DFT results

We ran DFT-PBE on a 2D sheet of GeBi2Te4 (+1% biaxial strain in its plane) (remark: doubtful) and found that its electron affinity χ is 4.44 eV.
We ran WC on LuLi2Cl5 in #87 (-1.5% uniaxial strain along [110]) and found that its strain energy per atom is 0.401 meV/atom and its σ (uniaxial, tension positive) is -0.380 GPa.
We ran DFT-PBEsol on Al3In2CuO8 in #8 (remark: doubtful: it includes the strain energy of another functional's geometry) and found that its ΔH_f is -2.19 eV atom⁻¹.
When MgZnSe2 in P63mc (+3.6% biaxial strain in the (0001) plane) is calculated with PET-OMat-S+D3(BJ) (machine-learned potential), the strain energy per atom is 18.06 meV/atom and the avg. in-plane stress (+ = tension) is 3.149 GPa.
We ran DFT-PBE on K2SbNbO6 in #225 and found that its Hill shear modulus is 109.0 GPa, its aggregate Young's modulus Y (VRH) is 263.0 GPa, its C11 is 335.9 GPa, its C12 is 55.82 GPa and its C44 is 92.16 GPa.
When InAl2YN4 in #10 is calculated with DFT-HSE06, the calculated smallest direct gap is 2.701 eV.
We ran DFT-PBEsol on AlCuRu in #156 (at 9 GPa) (remark: without LO-TO splitting) and found that its highest-frequency Γ mode without LO–TO splitting is 378 1/cm.
When Fe4Se3Te in #25 (+1% biaxial strain in the (001) plane) is calculated with DFT-PBEsol (remark: doubtful), the spin polarization around the Fermi energy is -39.40 % and the strain energy per atom is 1.620 meV/atom.